DFT results

| formula | space group | functional | result |
|---|---|---|---|
| Bi<sub>3</sub>SbS<sub>6</sub> | P2<sub>1</sub>/m, #11 | r²SCAN+rVV10 | net magnetic moment μ 0.00 μ_B/atom |
| alpha-Ga<sub>2</sub>O<sub>3</sub> | - | G₀W₀@r²SCAN (with r²SCAN's spin-orbit coupling added) | calculated spin-orbit-corrected G0W0 minimum direct gap 5.49 eV; calculated G0W0+SOC direct–fundamental gap difference 0.26 eV |